| Formula | Space group | System | measured | Theory | Remark | Heat of formation [eV per atom] |
|---|---|---|---|---|---|---|
| TiTaAlC | #187 | - | - | PBEsol | doubtful: it includes the strain energy of another functional's geometry | -0.67 |
| NbSi6C5Ge2 | R3m | - | - | rev-vdW-DF2 | - | 0.13 |
| Ga3Al4As7 | R3m | R3m order with 14% unlike pairs | - | r²SCAN+rVV10 | doubtful: it includes the strain energy of another functional's geometry | -0.52 |
| In4PAs3 | #25 | - | - | MACE-MPA-0+D3(BJ) (machine-learned potential) | - | -0.18 |
| Sr2TiSnO6 | P4/mmm | - | - | PBEsol | - | -2.79 |
| Pb2SnHfO6 | #160 | - | - | PBE | - | -2.00 |
| Fe2CoPd | #65 | - | - | PBEsol | - | 0.05 |
| LaYAl2O6 | I-42m | - | - | LDA | doubtful: it includes the strain energy of another functional's geometry | -3.69 |
| Al3NPSb | #156 | - | - | WC | doubtful: it includes the strain energy of another functional's geometry | -0.29 |
| GeSi2C3 | #12 | - | - | optB86b-vdW | doubtful: it includes the strain energy of another functional's geometry | 0.51 |
| zinc-blende gallium antimonide | #216 | - | formation enthalpy = -42 kJ/mol (cubic) | PET-OMat-S (machine-learned potential) | - | -0.14 |
| RbCoVO4 | #33 | - | - | PBE+U | - | -2.14 |